Computed values

| Crystal | Symmetry | System | Functional | Remark | Result |
|---|---|---|---|---|---|
| InAlPAs | P3m1 | neutral missing As atom (next to 3 Al and 1 In), supercell of 36 atoms | PBEsol | doubtful | total spin magnetic moment of the cell 0.317 μB; max. atomic spin moment ms 0.019 μB |
| HfZrGe₂O₈ | I4̄ | - | MACE-MPA-0+D3(BJ) (machine-learned potential) | - | single-crystal elastic constant C44 77.63 GPa; Voigt-Reuss-Hill Poisson ratio ν_VRH 0.312; longitudinal wave velocity of the polycrystalline aggregate 6.965 km/s; transverse acoustic velocity vT in polycrystalline form 3.642 km/s; Debye temperature derived from elastic moduli 553.1 K |
| cubic Laves phase YAl₂ | - | Y-site La, 1/8 substitution | r²SCAN+SOC | - | substitutional energy 0.4 eV |
| HfTiO4 | I-4m2 | (100) surface, 3.9 Å film | PET-OMat-S (machine-learned potential) | - | surface energy σ 0.6 J m-2 |